Formula & Space group & Theory & Modulus of elasticity in shear [GPa] & Young's modulus (Y) [GPa] \\
\hline
BaO$_{2}$Pd & Cmcm & r²SCAN & 27 & 72 \\
monoclinic zinc metasilicate pyroxene & - & r²SCAN & 52 & 130 \\
ZnIn2SnO6 & Ibca & r2SCAN+rVV10 & 64 & 171 \\
AsHfNi & Pnma & r²SCAN & 74 & 196 \\
La2FeCrO6 & P21/c & r2SCAN+U & 91 & 234 \\
Ge$_{3}$Ta$_{5}$ & I4/mcm & r2SCAN+rVV10 & 123 & 310 \\
Ag3PS4 & Pmn21 & r²SCAN & 11 & 32 \\
Ir7In & Fm-3m & r²SCAN & 181 & 458 \\
Au$_{5}$Ca & F$\bar{4}$3m & r²SCAN & 29 & 80 \\
H$_{2}$Y$_{3}$ & P6$_{3}$/mmc & r2SCAN+rVV10 & 35 & 87 \\
Ga$_{2}$SnTe & I$\bar{4}$2d & r²SCAN & 26 & 66 \\
AlCo$_{3}$Lu$_{2}$ & R$\bar{3}$m & r²SCAN & 48 & 125 \\